Calculated properties

At the r2SCAN+rVV10 level, C10H10N6 [P-1] shows a K0 of 11 GPa.